Computed values

According to r²SCAN, the (110) WTi2 surface in I4/mmm, tetragonal (9.0 Å film) has a work function of 4.64 eV. According to vdW-DF, the (100) ZrScTe surface in P4/nmm, tetragonal (12.2 Å film) has a work function of 2.98 eV. At the GGA-PBEsol level, a (110) film of La3AuZn2 (about 8 Å thick, with Cu for the outermost Au) shows a work function of 3.08 eV. At the HSE level, a neutral Sc vacancy (next to 2 I and 4 S) in a sheet of Sc2S2BrI (36-atom cell) (remark: doubtful) shows a work function of 6.75 eV. According to GGA-PBEsol, the (001) orthorhombic perovskite VScO3 surface (10.0 Å film) has a work function of 3.44 eV. According to GGA-PBEsol, the (001) Pt3NbTi2 surface in Imma, orthorhombic (5.9 Å film) has a work function of 4.53 eV. According to GGA-PBEsol, the (11-20) CuYSi surface in P-6m2, hexagonal (4.1 Å film) has a work function of 3.62 eV. At the r²SCAN level, the (010) LaBa3S4 surface in P2/c, monoclinic (8.7 Å film) shows a work function of 1.37 eV.